Computed values

Compound & Space group & Functional & Result \\
\hline
Co$_4$NiRh & P$\bar{1}$ & r2SCAN meta-GGA & spontaneous magnetization 1.55 T; DOS spin polarization at E$_F$ -71 % \\
Rb2SrNpO4 & P2/m & r2SCAN meta-GGA & spontaneous magnetization 0.23 T \\
PuRh2Au & P4/mmm & r2SCAN meta-GGA & spontaneous magnetization 0.65 T; DOS spin polarization at E$_F$ 60 % \\
Cl$_6$GeTlV & P312 & r2SCAN+U+rVV10 & spontaneous magnetization 0.092 T \\
CeNaO$_7$P$_2$ & Pnma & r2SCAN+U & spontaneous magnetization 0.081 T \\
BaMnO$_8$V$_2$ & C2/m & r2SCAN+U & spontaneous magnetization 0.20 T \\
CrF$_6$Si & P$\bar{1}$ & r2SCAN+U & spontaneous magnetization 0.50 T \\
ZrCo4Ge6 & I-42m & r2SCAN meta-GGA & spontaneous magnetization 0.088 T; DOS spin polarization at E$_F$ 14 % \\